Computed values

Formula	Space group	Functional	κL along a at 300 K (BTE, r2SCAN) [W m-1 K-1]	Lattice thermal cond. κ_latt ∥ b (T = 300 K, r2SCAN, Boltzmann eq.) [W m-1 K-1]	c-axis phonon thermal conductivity κph at T = 300 K (Boltzmann transport equation, r²SCAN meta-GGA) [W m-1 K-1]	Phonon MFP at 50% of cumulative κL at 300 K from the Boltzmann transport equation with r2SCAN [nm]	Average lattice thermal conductivity κL at 300 K without isotope scattering (Boltzmann transport equation, r2SCAN) [W m-1 K-1]	Four-phonon contribution to the total scattering rate of heat-carrying phonons at 300 K (BTE, r2SCAN) [%]	measured
scheelite-type ZrGeO4	-	r²SCAN	15.15	15.15	9.53	33.7	13.57	1.9	-
Ba5Nb4O15	P-3m1	r²SCAN	2.92	2.92	2.03	21.9	2.63	9.0	-
GeSe2	#43	r2SCAN+rVV10	0.59	0.50	0.25	3.5	0.46	29.5	-
SnZn2SiN4	#31	r²SCAN	40.30	32.26	41.16	380.5	41.04	3.8	-
AlGa3O6	#2	r²SCAN	17.37	13.87	16.86	100.5	15.89	3.0	-
GaAs	-	r²SCAN	44.27	44.27	44.27	179.7	45.31	10.0	thermal conductivity 0.46 W/(cm K) (high resistivity), thermal conductivity 0.46 W/(cm K) (300 K)
AlSiO3	P-31m	r2SCAN+rVV10	72.38	72.38	47.49	146.7	64.46	1.7	-
Bi2CaTe4	#166	r2SCAN+rVV10	2.74	2.74	0.84	28.4	2.12	9.1	-
Na2Zn2Si2O7	Ama2	r²SCAN	2.61	2.17	2.98	25.8	2.60	15.8	-
Mg2BaO3	#71	r²SCAN	9.56	11.14	7.90	12.0	9.73	7.3	-
NaLaSe4	P4/nbm	r2SCAN+rVV10	1.95	1.95	0.78	14.2	1.57	10.0	-
Na2MgC2O6	#148	r²SCAN	3.51	3.51	2.62	7.1	3.23	27.2	-